Calculated properties

At the DFT-LDA level, Ge5SSeTe3 (space group Cm, no. 8) (+3% uniaxial strain along [010]) shows a hole mass (harmonic mean over directions) of 0.226 m_e, an energy relative to the unstrained cell of 5.487 meV/atom and a uniaxial stress, positive in tension of 2.474 GPa.